First-principles data

## MnCo2Al4 (R-3m), (01-12) surface, ending in Mn over Al and, on the other side, ending in Al over Al and Co
r²SCAN results
mean surface energy γ: 2.04 J m⁻²
average of the principal surface stresses (mean of both faces, tension positive): 1.7 N/m

## Er5Mg24 (I-43m, no. 217), (211) surface, outermost layer Mg, subsurface 2 Mg and, on the other side, outermost layer Mg, subsurface 2 Mg and 2 Mg
r²SCAN results
mean surface energy γ: 0.93 J m⁻²
average of the principal surface stresses (mean of both faces, tension positive): 0.7 N/m

## SrPd2Al9 (I41/amd, no. 141), (100) surface, outermost layer SrPdAl, subsurface 2 Al and, on the other side, outermost layer 2 Al, subsurface 2 Al and Pd
r²SCAN results
mean surface energy γ: 0.92 J m⁻²
average of the principal surface stresses (mean of both faces, tension positive): 2.8 N/m

## Zr2Ti2GeSi (P4mm, no. 99), (101) surface, outermost layer a half-occupied layer of Zr, subsurface Ti and, on the other side, outermost layer a half-occupied layer of Zr, subsurface Zr and Ti
r²SCAN results
mean surface energy γ: 2.38 J m⁻²
average of the principal surface stresses (mean of both faces, tension positive): 1.0 N/m

## CaYAgZn (P4mm, no. 99), (001) surface, outermost layer Ca, subsurface Zn and, on the other side, outermost layer Ag, subsurface Y
r²SCAN results
mean surface energy γ: 0.97 J m⁻²
average of the principal surface stresses (mean of both faces, tension positive): 0.7 N/m

## HoCu4Ag (F-43m, no. 216), (100) surface, outermost layer 2 Cu, subsurface Ho and, on the other side, outermost layer Ag, subsurface 2 Cu
r²SCAN results
mean surface energy γ: 1.54 J m⁻²
average of the principal surface stresses (mean of both faces, tension positive): 0.9 N/m

## LaMgPtGe2 (I-4m2, no. 119), (103) surface, outermost layer Mg, subsurface Ge and, on the other side, outermost layer Pt, subsurface Ge
r²SCAN results
mean surface energy γ: 1.00 J m⁻²
average of the principal surface stresses (mean of both faces, tension positive): 0.5 N/m

## ScRuP (P-62m), (11-21) surface, ending in 2 P over 2 Sc and, on the other side, ending in RuP over Sc
r²SCAN results
mean surface energy γ: 1.72 J m⁻²
average of the principal surface stresses (mean of both faces, tension positive): 1.4 N/m

## HfZr3O (Pm-3m, no. 221), (111) surface, outermost layer O, subsurface HfZr3 and, on the other side, outermost layer HfZr3, subsurface O
r²SCAN results
mean surface energy γ: 1.87 J m⁻²
average of the principal surface stresses (mean of both faces, tension positive): 0.9 N/m

## La2Rh2CuGe3 (Amm2, no. 38), (001) surface, outermost layer Ge, subsurface 2 Rh, Ge and La and, on the other side, outermost layer La, subsurface Ge and Cu
r²SCAN results
mean surface energy γ: 1.18 J m⁻²
average of the principal surface stresses (mean of both faces, tension positive): 0.6 N/m

## AgInCr4Se8 (F-43m), (100) surface, ending in half a plane of Ag over 2 Se
r²SCAN results
mean surface energy γ: 0.50 J m⁻²
filled surface-state level above Ev: 0.24 eV
average of the principal surface stresses (mean of both faces, tension positive): 0.4 N/m

## Ca2PdGe3 (P6/mmm, no. 191), (10-10) surface, outermost layer 2 Ca, subsurface PdGe and, on the other side, outermost layer PdGe, subsurface 2 Ge
r²SCAN results
mean surface energy γ: 1.31 J m⁻²
average of the principal surface stresses (mean of both faces, tension positive): 0.4 N/m

## La6Ir2TeSe3 (C2/m, no. 12), (100) surface, outermost layer La, subsurface TeSe and, on the other side, outermost layer Se, subsurface Ir
r2SCAN+rVV10 results
mean surface energy γ: 0.69 J m⁻²
average of the principal surface stresses (mean of both faces, tension positive): 1.1 N/m

## Ba2ZrTaO6 (Fm-3m), (100) surface, ending in Ba2O2 over ZrTaO4 and, on the other side, ending in ZrTaO4 over Ba2O2
r²SCAN results
mean surface energy γ: 1.23 J m⁻²
average of the principal surface stresses (mean of both faces, tension positive): 2.3 N/m

## ScB2C2 (Pbam, no. 55), (010) surface, outermost layer Sc, subsurface C and, on the other side, outermost layer BC, subsurface BC
r²SCAN results
mean surface energy γ: 3.35 J m⁻²
average of the principal surface stresses (mean of both faces, tension positive): -1.6 N/m

## Zr3NiIr2GaAl2 (Amm2, no. 38), (011) surface, outermost layer a half-occupied layer of Ga, subsurface ZrNiAl and, on the other side, outermost layer a half-occupied layer of Ga, subsurface Ir
r²SCAN results
mean surface energy γ: 2.10 J m⁻²
average of the principal surface stresses (mean of both faces, tension positive): 0.9 N/m

## L10 NiCu (P4/mmm), (001) surface, ending in Cu over Ni and, on the other side, ending in Ni over Cu
r²SCAN results
mean surface energy γ: 2.07 J m⁻²
average of the principal surface stresses (mean of both faces, tension positive): 2.2 N/m

## Y4IrIn (F-43m, no. 216), (111) surface, outermost layer 3 Y, subsurface In and, on the other side, outermost layer 3 Y, subsurface IrIn3
r²SCAN results
mean surface energy γ: 1.08 J m⁻²
average of the principal surface stresses (mean of both faces, tension positive): 1.4 N/m

## CsCl-type MgPd (Pm-3m), (111) surface, ending in Pd over Mg and, on the other side, ending in Mg over Pd
r²SCAN results
mean surface energy γ: 1.46 J m⁻²
average of the principal surface stresses (mean of both faces, tension positive): 1.0 N/m

## MgZn2-type TiZn2, (10-11) surface, outermost layer 2 Zn, subsurface Zn and, on the other side, outermost layer Ti, subsurface TiZn
r²SCAN results
mean surface energy γ: 1.83 J m⁻²
average of the principal surface stresses (mean of both faces, tension positive): 1.5 N/m

## TiNbC (P3m1, no. 156), (10-10) surface, outermost layer Nb, subsurface C and, on the other side, outermost layer Ti, subsurface C
r²SCAN results
mean surface energy γ: 2.84 J m⁻²
average of the principal surface stresses (mean of both faces, tension positive): 2.1 N/m

## Cu13Ge3MoS16 (P-43n, no. 218), (111) surface, outermost layer Mo, subsurface 16 S and, on the other side, outermost layer Cu13Ge3, subsurface 16 S
r²SCAN results
mean surface energy γ: 0.66 J m⁻²
average of the principal surface stresses (mean of both faces, tension positive): 0.1 N/m

## DyCr4Al8 (I4/mmm), (101) surface, ending in half a plane of Al over Al and Cr2Al2 and, on the other side, ending in half a plane of Al over DyCr2Al2
r²SCAN results
mean surface energy γ: 1.64 J m⁻²
average of the principal surface stresses (mean of both faces, tension positive): 0.2 N/m

## Mo2Cu3Ga8 (I-43d, no. 220), (110) surface, outermost layer CuGa2, subsurface Cu2Ga2 and, on the other side, outermost layer Ga, subsurface Mo
r²SCAN results
mean surface energy γ: 1.53 J m⁻²
average of the principal surface stresses (mean of both faces, tension positive): 1.2 N/m

## V2Fe3Ge2 (R3m, no. 160), (01-12) surface, outermost layer 2 V, subsurface 2 Fe and, on the other side, outermost layer Fe, subsurface 2 Ge
r²SCAN results
mean surface energy γ: 2.75 J m⁻²
average of the principal surface stresses (mean of both faces, tension positive): 1.5 N/m

## Ag3CuIn4Te8 (P-4), (001) surface, ending in half a plane of Te over AgIn, 2 Te and CuIn and, on the other side, ending in half a plane of Te over AgIn, 2 Te, AgIn, 2 Te and CuIn
r2SCAN+rVV10 results
mean surface energy γ: 0.62 J m⁻²
average of the principal surface stresses (mean of both faces, tension positive): 0.5 N/m

## Y3Au3Sb4 (I-43d, no. 220), (211) surface, outermost layer Sb, subsurface Y and, on the other side, outermost layer Au, subsurface Sb
r²SCAN results
mean surface energy γ: 0.96 J m⁻²
average of the principal surface stresses (mean of both faces, tension positive): 1.3 N/m

## Rh7Bi4S4 (C2/m, no. 12), (110) surface, outermost layer a half-occupied layer of Rh, subsurface Rh
r²SCAN results
mean surface energy γ: 0.82 J m⁻²
average of the principal surface stresses (mean of both faces, tension positive): 0.8 N/m

## MgHfPt6 (P4/mmm, no. 123), (100) surface, outermost layer MgHfPt2, subsurface 4 Pt and, on the other side, outermost layer 4 Pt, subsurface MgHfPt2
r²SCAN results
mean surface energy γ: 2.24 J m⁻²
average of the principal surface stresses (mean of both faces, tension positive): 1.9 N/m

## BaCdSb2 (I4/mmm), (101) surface, ending in Sb over Sb and Cd and, on the other side, ending in Sb over Cd
r2SCAN+rVV10 results
mean surface energy γ: 0.66 J m⁻²
average of the principal surface stresses (mean of both faces, tension positive): 0.2 N/m

## Ti4VRh3 (I4/mmm, no. 139), (101) surface, outermost layer a half-occupied layer of Rh, subsurface Ti and V and, on the other side, outermost layer a half-occupied layer of Rh, subsurface Ti, Rh, Ti and Rh
r²SCAN results
mean surface energy γ: 2.54 J m⁻²
average of the principal surface stresses (mean of both faces, tension positive): 1.8 N/m

## Mg3Mn2Al18 (Fd-3m, no. 227), (100) surface, outermost layer 4 Al, subsurface Al and, on the other side, outermost layer 2 Al, subsurface MgAl4
r²SCAN results
mean surface energy γ: 1.04 J m⁻²
average of the principal surface stresses (mean of both faces, tension positive): 2.2 N/m